crystal; symmetry; case; method; DOS within ~0.4 eV of EF [states/eV per atom]
MgAg2Cu; I-4m2; neutral Mg vacancy, 36-atom cell; OFR2; 0.303
CaY3Al8; R3m; Ga substituting for Al (site 3 of 4), 1 in 32; DFT-HSE06; 0.440